Computed values

Formula	Theory	Remark	Thermochemical threshold energy at 0 K [eV]
neutral loss of CO on electron ionization of gaseous Cr(CO)4(OH2) (products: Cr(CO)3(OH2)⁺ + CO + 2 e⁻)	B2GP-PLYP-D3(BJ)//ωB97X-D3(BJ)	not checked against measurements; a ground state's spin is unsure	8.94
the gas-phase dissociative electron attachment e⁻ + TaCl4(NiPr2) → TaCl3(NiPr2) + Cl⁻	PBE0-D3(BJ)//ωB97X-D3(BJ)	not checked against measurements	0.14
gas-phase ion-pair formation e⁻ + GaMe2(tBu) → GaMe2⁻ + tBu⁺ + e⁻	CCSD(T)//ωB97X-D3(BJ)	not checked against measurements	8.61
gas-phase dissociative electron attachment e⁻ + LaEt2(OH) → LaEt2 + OH⁻	r²SCAN-D4//ωB97X-D3(BJ)	not checked against measurements	3.57
gas-phase dissociative electron attachment e⁻ + PdMe2(PMe3) → PdMe2⁻ + PMe3	r²SCAN-D4//ωB97X-D3(BJ)	not checked against measurements	0.87
the gas-phase dissociative electron attachment e⁻ + MnCp(CO)(OH2) → MnCp(CO)⁻ + H2O	ωB97M-V//ωB97X-D3(BJ)	not checked against measurements; a ground state's spin is unsure; spin-contaminated	-0.20
gas-phase dissociative electron attachment e⁻ + Mg(NH2)(NHtBu) → Mg(NHtBu) + NH2⁻	r²SCAN-D4//ωB97X-D3(BJ)	not checked against measurements	2.83
gas-phase dissociative electron attachment e⁻ + ScPhCl2 → ScPhCl + Cl⁻	CCSD(T)//ωB97X-D3(BJ)	not checked against measurements	1.85